First-principles data

When a neutral O interstitial in Pt3Pd3GeSi2 [P3] (27-atom cell) is calculated with r²SCAN, the density of states within about 0.4 eV of the Fermi level is 0.284 states/eV per atom.